First-principles data

Compound & Space group & System & Functional & Remark & Result \\
\hline
rhombohedral Mg$_4$N$_2$ClI & R$\bar{3}$m, no. 166 & - & r2SCAN & - & m$_e$* 0.23 mₑ \\
Mg2Zn4S3Te3 & P3m1 & - & SG4 & - & stiffness matrix element C13 34.94 GPa; stiffness matrix element C33 99.37 GPa; stiffness matrix element C44 13.02 GPa; ν$_H$ 0.345; v$_L$ (polycrystal) 4.220 km s⁻¹; polycrystalline transverse sound velocity 2.050 km s⁻¹ \\
rhombohedral AlSiS & R$\bar{3}$m, no. 166 & under 4 GPa & rev-vdW-DF2 & - & lowest optical-branch frequency at the BZ center (negative for an imaginary mode) 82.82 cm^-1; average κ$_L$ at 300 K 23.07 W/mK; lattice thermal conductivity perpendicular to the c axis at 300 K 29.86 W/mK; κ$_{ph}$ ∥ c at 300 K 9.486 W/mK; average lattice thermal conductivity of the isotopically pure crystal at 300 K 23.47 W/mK \\
tetragonal Sr$_2$SiO$_4$ & I4/mmm, no. 139 & - & rigid-ion Morse (force field) & without LO-TO splitting & maximum zone-center phonon frequency (no LO-TO splitting) 798 cm^-1 \\
tetragonal IrCu$_2$Zn & I4/mmm, no. 139 & - & HSE06 & - & N(E) within ~0.2 eV of E$_F$ 0.381 states/eV per atom; Fermi-surface average of v$_F$ 6.127 10⁵ m/s \\
ScFeO3 & Amm2 & - & SevenNet-0 (machine-learned potential) & not the ground state & lowest optical-branch frequency at the BZ center (negative for an imaginary mode) 176.0 cm^-1 \\
TaAl & Cmcm & - & PBEsol & - & N(E) within ~0.2 eV of E$_F$ 0.476 states/eV per atom; Fermi-surface average of v$_F$ 5.030 10⁵ m/s \\
tetragonal BSi$_2$As & I$\bar{4}$2d, no. 122 & +1.5% (001) biaxial strain & PBEsol+D3 & - & cell volume per atom 16.6 Å³/atom \\